First-principles data

UBa2P2O10 (C2/m) by HSE06+BSE (remark: doubtful) → E_b (lowest direct exciton) 2.714 eV, lowest optically allowed excitonic transition energy 3.500 eV